1. the reaction CH3I* → CH3* + I* on Co/Si-terminated CoSi2(110): harmonic transition-state theory on optB88-vdW//rev-vdW-DF2 (remark: the same calculation in rev-vdW-DF2 missed its lab check on barriers) log10(k$_f$/s⁻¹) at 200 °C 3.2, log10(k$_f$/s⁻¹) at 300 °C 4.8, log10(k$_f$/s⁻¹) at 400 °C 6.0, log10 of the reverse rate coefficient in s⁻¹ per surface site at 300 °C, for unit coverages of the reacting species -4.6, log10 of the fraction of gas-phase collisions with the surface that lead to reaction at 300 °C -3.2
2. reaction Ru(dmbd)(CO)3* + O* → Ru(CH3C(CH)C(CH2)CH3)(CO)3* + OH* on Ru(10-15), dmbd: 2,3-dimethylbutadiene: harmonic transition-state theory on optB88-vdW//rev-vdW-DF2 (remark: the same calculation in rev-vdW-DF2 missed its lab check on barriers; the barrier may be far too high, as the path may not begin at the reactant's lowest pose) log10 of the forward rate constant in s⁻¹ at 200 °C, per site at unit coverages -3.9, log10 of the forward rate constant in s⁻¹ at 300 °C, per site at unit coverages -0.9, log10 of the forward rate constant in s⁻¹ at 400 °C, per site at unit coverages 1.3, log10 of the reverse rate coefficient in s⁻¹ per surface site at 300 °C, for unit coverages of the reacting species -5.0
3. dissociation of adsorbed cyclo[C(CH$_3$)(SiH$_2$)CHCHCHCH] into adsorbed MeCp and adsorbed SiH$_2$ on Si-terminated HfSi(210), with axes b < c < a: harmonic transition-state theory on rev-vdW-DF2 (remark: this method missed its lab check on barriers) log10(k$_f$/s⁻¹) at 200 °C 10.0, log10(k$_f$/s⁻¹) at 300 °C 10.8, log10(k$_f$/s⁻¹) at 400 °C 11.3, log10 of the reverse rate coefficient in s⁻¹ per surface site at 300 °C, for unit coverages of the reacting species 2.9
4. RhH(PF$_3$)$_4$_ads → RhH(PF$_3$)$_3$_ads + PF$_3$_ads on the Rh(111) slab (areal density of preadsorbed PF$_3$ = 1.9 nm⁻²), 1.57 nm² cell: harmonic transition-state theory on RPBE//rev-vdW-DF2 (remark: may be too fast, as any rise to the separated fragments isn't counted; the reactant is unbound in this method, so this means little) log10(k$_f$/s⁻¹) at 200 °C 12.6, log10(k$_f$/s⁻¹) at 300 °C 12.6, log10(k$_f$/s⁻¹) at 400 °C 12.6
5. the reaction MoO2Cl2* → MoO2Cl* + Cl* on Mo(110) precovered with 10.7 O per nm², 1.12 nm² cell: harmonic transition-state theory on optB88-vdW//rev-vdW-DF2 (remark: the same calculation in rev-vdW-DF2 missed its lab check on clean surfaces' barriers; the layer rearranges into a higher form than its reference, and a lower one may exist; an adsorbed state may be short-lived; it may split as it lands; the layer has a lower arrangement that the search missed; the saddle has no imaginary mode on a rigid slab; DFT didn't follow the whole path; may be too fast, as any rise to the separated fragments isn't counted) log10(k$_f$/s⁻¹) at 200 °C 11.3, log10(k$_f$/s⁻¹) at 300 °C 11.5, log10(k$_f$/s⁻¹) at 400 °C 11.6
6. elementary step SiH$_3$N(CH$_3$)$_2$* → SiH$_2$N(CH$_3$)$_2$* + H* on the F-precovered (5.1 per nm²) Si-terminated PtSi(011) surface, axes b < a < c, 1.58 nm² cell: harmonic transition-state theory on RPBE//rev-vdW-DF2 (remark: the surface itself rearranges; the layer rearranges into a higher form than its reference, and a lower one may exist; DFT didn't follow the whole path; may be too fast, as any rise to the separated fragments isn't counted) log10(k$_f$/s⁻¹) at 200 °C 0.9, log10(k$_f$/s⁻¹) at 300 °C 2.7, log10(k$_f$/s⁻¹) at 400 °C 4.1
7. the reaction Ni(acac)2* + H* → Ni(acac)* + Hacac* on Al/Ni-terminated NiAl(110) precovered with 11.0 H per nm², 1.64 nm² cell, Hacac: acetylacetone (enol), acac: acetylacetonate: harmonic transition-state theory on rev-vdW-DF2 (remark: this method missed its lab check on clean surfaces' barriers; a lower path, on which other bonds change too, may exist; only an estimate, as no saddle converged; may be too fast, as any rise to the separated fragments isn't counted) log10 of the forward rate constant in s⁻¹ at 200 °C, per site at unit coverages 3.4, log10 of the forward rate constant in s⁻¹ at 300 °C, per site at unit coverages 5.3, log10 of the forward rate constant in s⁻¹ at 400 °C, per site at unit coverages 6.6
8. reaction SiHCl3* → SiHCl2* + Cl* on Si-terminated MnP-type RhSi(011) (axes b < a < c) precovered with 3.8 PF3 per nm², 1.58 nm² cell: harmonic transition-state theory on RPBE//rev-vdW-DF2 (remark: may be too fast, as any rise to the separated fragments isn't counted; the reactant is unbound in this method, so this means little) log10(k$_f$/s⁻¹) at 200 °C -11.3, log10(k$_f$/s⁻¹) at 300 °C -7.3, log10(k$_f$/s⁻¹) at 400 °C -4.4
9. surface reaction WBr5* + B* ⟶ WBr4* + BBr* on the W(110) slab: harmonic transition-state theory on r2SCAN+rVV10//rev-vdW-DF2 (remark: the same calculation in rev-vdW-DF2 missed its lab check on barriers; close to its periodic image, so may depend on the cell's size; the path's real top is probably higher; only an estimate, as no saddle converged; further bonds break past the saddle) log10 of the forward rate constant in s⁻¹ at 200 °C, per site at unit coverages 7.2, log10 of the forward rate constant in s⁻¹ at 300 °C, per site at unit coverages 8.2, log10 of the forward rate constant in s⁻¹ at 400 °C, per site at unit coverages 8.9, log10 of the reverse rate coefficient in s⁻¹ per surface site at 300 °C, for unit coverages of the reacting species 5.2
10. Ir(Me-amd)(CO)$_2$(ads) → Ir(CH$_3$NC(CH$_3$)NCH$_2$)(CO)$_2$(ads) + H(ads) on the Ir(111) surface precovered with 5.6 CO per nm², 1.61 nm² cell, Me-amd: N,N'-dimethylacetamidinate: harmonic transition-state theory on optB88-vdW//rev-vdW-DF2 (remark: the same calculation in rev-vdW-DF2 missed its lab check on clean surfaces' barriers; may be too fast, as any rise to the separated fragments isn't counted) log10(k$_f$/s⁻¹) at 200 °C 2.3, log10(k$_f$/s⁻¹) at 300 °C 3.8, log10(k$_f$/s⁻¹) at 400 °C 4.9
11. reaction Al(CH3CH(CH2)CH3)(Me-amd)* → Al(Me-amd)* + CH3CH(CH2)CH3* on Al-terminated Ni2Al3(10-11), Me-amd: N,N'-dimethylacetamidinate: harmonic transition-state theory on RPBE//rev-vdW-DF2 log10(k$_f$/s⁻¹) at 200 °C -4.1, log10(k$_f$/s⁻¹) at 300 °C -1.1, log10(k$_f$/s⁻¹) at 400 °C 1.1, log10 of the reverse rate coefficient in s⁻¹ per surface site at 300 °C, for unit coverages of the reacting species 2.2
12. the reaction MoF6* → MoF5* + F* on Si-terminated tetragonal MoSi2(112) precovered with 7.3 H per nm², 1.24 nm² cell: harmonic transition-state theory on RPBE//rev-vdW-DF2 (remark: the layer rearranges into a higher form than its reference, and a lower one may exist; a ligand has nearly left the adsorbed molecule; the surface itself rearranges; the saddle is mainly another motion than the bond's breaking; may be too fast, as any rise to the separated fragments isn't counted) log10(k$_f$/s⁻¹) at 200 °C 7.4, log10(k$_f$/s⁻¹) at 300 °C 8.3, log10(k$_f$/s⁻¹) at 400 °C 8.9